DFT results

PBEsol run on ordered Ge0.75Si0.25 (R3m), shear strain of +2.4% between the [0001] and [11-20] directions finished: mean nearest-neighbour (NN) spacing = 2.416 Å, minimum distance from Ge to its nearest neighbors = 2.405 Å, largest Ge–ligand distance in the first coordination shell = 2.463 Å
PBE+D3(BJ) run on 1T-hafnium disulfide (P-3m1), -1.5% (0001) biaxial strain, out-of-plane dimension fixed finished: mean nearest-neighbour (NN) spacing = 2.524 Å, minimum distance from S to its nearest neighbors = 2.524 Å, largest S–ligand distance in the first coordination shell = 2.524 Å
PBE run on Al3AsP2 (P3m1), -3.6% axial strain along [0001] at fixed cross-section finished: mean nearest-neighbour (NN) spacing = 2.360 Å, minimum distance from P to its nearest neighbors = 2.338 Å, largest P–ligand distance in the first coordination shell = 2.384 Å
PBE run on AlPO4 (aluminium phosphate) (P3121), constrained to the AlAsO4 lattice finished: mean nearest-neighbour (NN) spacing = 1.575 Å, average of the 4 shortest interatomic distances from the P site = 1.539 Å
PBEsol run on ordered W0.5Mo0.5S2, two-dimensional (2D) nanosheet, uniaxially strained in-plane by +3%, normal to a shortest lattice vector, remaining dimensions unchanged finished: mean nearest-neighbour (NN) spacing = 2.398 Å, distance between the outermost atomic planes = 3.092 Å, minimum distance from Mo to its nearest neighbors = 2.397 Å, largest Mo–ligand distance in the first coordination shell = 2.425 Å
PBE+D3(BJ) run on Sc3Al2B3N8 (Pmm2), on the lattice of Ga3Al2B3N8 finished: mean nearest-neighbour (NN) spacing = 1.615 Å, average of the 3 shortest interatomic distances from the Sc site = 1.903 Å
LDA run on CGeSi2 (P3m1), pressure: 8 GPa finished: mean nearest-neighbour (NN) spacing = 2.030 Å, minimum distance from C to its nearest neighbors = 1.865 Å
PBEsol run on Ba2O6TaTi (P4/mmm), -3% (110) biaxial strain, out-of-plane dimension fixed finished: mean nearest-neighbour (NN) spacing = 2.131 Å, minimum distance from O to its nearest neighbors = 1.952 Å, largest O–ligand distance in the first coordination shell = 2.030 Å
PBE run on PbPdO2 (Imma), +1.5% uniaxial strain along [001], other dimensions held finished: mean nearest-neighbour (NN) spacing = 2.146 Å, minimum distance from O to its nearest neighbors = 2.067 Å, largest O–ligand distance in the first coordination shell = 2.067 Å
PBEsol run on ordered Sn0.2Ge0.8Se (Cm), -3% (001) biaxial strain, out-of-plane dimension fixed finished: mean nearest-neighbour (NN) spacing = 2.656 Å, minimum distance from Se to its nearest neighbors = 2.641 Å, largest Se–ligand distance in the first coordination shell = 2.935 Å
PBE run on MnP-type zirconium monotelluride, +1% axial strain along [100] at fixed cross-section finished: mean nearest-neighbour (NN) spacing = 2.891 Å, minimum distance from Zr to its nearest neighbors = 2.891 Å, largest Zr–ligand distance in the first coordination shell = 3.255 Å
PBEsol run on CuO2Zn (P4/mmm), constrained to the ZnCdO2 lattice finished: mean nearest-neighbour (NN) spacing = 2.256 Å, average of the 6 shortest interatomic distances from the Cu site = 2.261 Å